Q: What does PBEsol give for a H_i⁰ center in NiBi2PtO6 (space group R3, no. 146) (30-atom cell, from the pure elements)?
A: The energy of formation is 0.27 eV.

Task: estimate the vdW-DF-cx result for the (001) surface of TiGa2 (space group I41/amd) (6.0 Å film) (remark: doubtful).
Answer: DOS within ~0.2 eV of E_F 0.488 states/eV per atom

Task: estimate the r2SCAN result for the (111) face of Ag3ZnIn8 (space group Pm-3m, no. 221) (11.3 Å film).
Answer: surface energy σ 0.59 J m-2

Task: estimate the LDA result for the (100) face of Sc2AlSi2 (space group P4/mbm, no. 127) (16.4 Å film).
Answer: DOS within ~0.2 eV of E_F 0.475 states/eV per atom

Q: What does PBEsol give for a slab cut parallel to the (110) plane of Sc2HfCu (about 9 Å thick (on the ordered crystal's own axes), with Mn for the outermost Cu)?
A: The DOS within ~0.2 eV of E_F is 1.654 states/eV per atom, the spin polarization ratio near the Fermi energy is -33.97 % and the maximum spin magnetic moment on a single atom is 3.356 μB.

Q: What does PBEsol give for a V_Zn⁰ center in Mg4Zn3 (space group R-3, no. 148) (28-atom cell, Zn-rich)?
A: The energy of formation is 0.38 eV.

Task: estimate the r2SCAN result for the (0001) surface of VMo4 (space group R-3m) (13.4 Å film).
Answer: surface energy σ 3.34 J m-2

Task: estimate the r2SCAN result for the (110) face of La5PtZn4 (space group P4/mmm, no. 123) (7.8 Å film).
Answer: avg. NN distance r_NN 3.109 Å, film thickness (nucleus to nucleus) 5.189 Å and minimum interatomic distance 2.933 Å

Task: estimate the LDA result for the (10-10) surface of MgIn2P2 (space group P63/mmc) (10.2 Å film).
Answer: E_vac − E_F 4.85 eV

Q: What does PBEsol give for the (001) surface of In2HfO5 (space group Cmcm) (16.1 Å film)?
A: The electron affinity χ is 4.04 eV.

Task: estimate the r2SCAN+rVV10 result for KTiO6I (space group P312, no. 149).
Answer: calculated band-gap energy 2.56 eV

Task: estimate the PBEsol+SOC result for the (110) surface of Ti3Au5 (space group P4/mmm) (4.8 Å film).
Answer: magnetic moment 0.37 μB per atom

Q: What does PET-OMat-S (machine-learned potential) give for SrMg2PtSi (space group I4mm)?
A: The lowest optical phonon frequency at Γ (imaginary shown as negative) is 90.18 cm⁻¹.

Q: What does PBEsol give for a Se_Ge center (site 1 of 2) in germanium(IV) sulfide (space group Fdd2, no. 43) (1 in 12)?
A: The calculated max. energy gap near E_F is 1.666 eV and the calculated HOMO-LUMO gap is 1.666 eV.
In experiments on undoped GeS2 (phase not stated), the band gap is 3.4 eV.

Q: What does r2SCAN give for a Ga_Sn center in Al2SnO5 (space group Cmcm, no. 63) (1 in 6)?
A: The net μ_spin per cell is 1 μB and the maximum spin magnetic moment on a single atom is 0.227 μB.

Task: estimate the PBEsol result for a Ga_Si center (5-fold site) in ThIrSi3 (space group I4mm, no. 107) (under -2% of biaxial strain in the (001) plane (on the ordered crystal's own axes), 3.7% Ga).
Answer: DOS within ~0.4 eV of E_F 0.395 states/eV per atom

Task: estimate the PET-OMat-S (machine-learned potential) result for the (11-20) face of YCuP (space group P-6m2, no. 187) (9.7 Å film).
Answer: surface energy σ 1.44 J m-2

Task: estimate the r2SCAN result for the (11-20) face of BaFeTeO6 (space group P312, no. 149) (5.1 Å film) (remark: doubtful).
Answer: maximum spin magnetic moment on a single atom 2.873 μB

Q: What does HSE06 give for a V_Ni⁰ center (5-fold site) in Ni4GeSi (space group P4mm, no. 99) (24-atom cell, from the pure elements) (remark: doubtful: it includes the strain energy of another functional's geometry)?
A: The energy of formation is 1.32 eV.

Q: What does PBEsol give for a Cr_Al⁰ center in ZnCrAlS4 (space group Imma, no. 74) (28-atom cell)?
A: The calculated max. energy gap near E_F is 0.304 eV and the calculated HOMO-LUMO gap is 0.304 eV.

Task: estimate the WC result for a P_Pd⁰ center in BaPdCu5P2 (space group P4/mmm, no. 123) (36-atom cell).
Answer: DOS within ~0.4 eV of E_F 0.386 states/eV per atom

Q: What does PBEsol give for CeAg2In (space group Fm-3m, no. 225)?
A: The magnetic moment is 0.13 μB per atom.

Task: estimate the r2SCAN result for a C_i⁰ center in BaPdP (space group P213, no. 198) (24-atom cell, from the pure elements).
Answer: energy of formation 2.59 eV

Q: What does HSE06 give for the (110) surface of LiCl (space group F-43m) (7.7 Å film)?
A: The ionization energy is 8.55 eV.